DFT results

Cd₂CaK₂Te₄ (No. 12) by DFT (PBEsol) (remark: doubtful) => mean clamped-ion dielectric constant 6.360, orientationally averaged refractive index in the long-wavelength limit 2.522
Zn₄Mg₃O₇ (No. 160), +3% biaxial strain in the (0001) plane by DFT (PBEsol) (remark: doubtful) => mean clamped-ion dielectric constant 4.244, orientationally averaged refractive index in the long-wavelength limit 2.060
LuTeH (No. 187) by r2SCAN meta-GGA => mean clamped-ion dielectric constant 9.995, orientationally averaged refractive index in the long-wavelength limit 3.162
yttrium(III) sulfide (No. 15) by r2SCAN meta-GGA => mean clamped-ion dielectric constant 5.584, orientationally averaged refractive index in the long-wavelength limit 2.363 [lab value: Y2S3 (P21/m): refractive index = 2.61 (at 589 nm, only one index listed)]
CsGeFBr₂ (No. 11) by DFT (PBEsol) => mean clamped-ion dielectric constant 3.989, orientationally averaged refractive index in the long-wavelength limit 1.997
NaFrSe (No. 129) by r2SCAN+D4 => mean clamped-ion dielectric constant 3.999, orientationally averaged refractive index in the long-wavelength limit 2.000, birefringence (ne − no) -0.008
lithium tetrachlorozincate (No. 111) by r2SCAN meta-GGA => mean clamped-ion dielectric constant 2.582, orientationally averaged refractive index in the long-wavelength limit 1.607, birefringence (ne − no) 0.011
ZnSiN2 (R3m) by HLE16 (remark: doubtful) => mean clamped-ion dielectric constant 4.762, orientationally averaged refractive index in the long-wavelength limit 2.182 [lab value: ZnSiN2 (Pna21): refractive index = 2.179 (film, at 676.4 nm, in the basal plane, TE min guided mode, assumed to be n_x)]
AuAgRbKCs₂P₂ (No. 1) by DFT (PBEsol) (remark: doubtful) => mean clamped-ion dielectric constant 7.170, orientationally averaged refractive index in the long-wavelength limit 2.678
YScLi₂Se₄ (No. 10) by r2SCAN+D3(BJ) => mean clamped-ion dielectric constant 6.539, orientationally averaged refractive index in the long-wavelength limit 2.557
CdSrO₂ (No. 62) by r2SCAN+D4 (remark: doubtful) => mean clamped-ion dielectric constant 4.485, orientationally averaged refractive index in the long-wavelength limit 2.118
ScYS₄ (No. 2) by r2SCAN+D3(BJ) => mean clamped-ion dielectric constant 7.088, orientationally averaged refractive index in the long-wavelength limit 2.662
Au₂CsCl₂I (No. 11) by DFT (PBEsol) (remark: doubtful) => mean clamped-ion dielectric constant 5.200, orientationally averaged refractive index in the long-wavelength limit 2.280
lithium zinc bromide (No. 111) by r2SCAN meta-GGA => mean clamped-ion dielectric constant 2.929, orientationally averaged refractive index in the long-wavelength limit 1.712, birefringence (ne − no) 0.007
Zn₂CdS₃ (No. 9) by r2SCAN+D4 => mean clamped-ion dielectric constant 5.482, orientationally averaged refractive index in the long-wavelength limit 2.341
SnLi₂Na₂O₄ (No. 12), -1.5% uniaxial strain along [100] by r2SCAN+D3(BJ) => mean clamped-ion dielectric constant 2.965, orientationally averaged refractive index in the long-wavelength limit 1.722